Computed values

A Va_Se^{×} center in orthorhombic BaAl2S2Se2 (space group Cccm, #66) (42-atom supercell, referenced to the pure elements) was studied in DFT (r2SCAN), where its formation enthalpy equals 3.66 eV.
a (100)-oriented tetragonal Ag2ZnSiO4 surface (space group I-4, #82) (7.4 Å thin film) was studied in hybrid DFT (HSE06), where its VBM depth below vacuum equals 7.32 eV.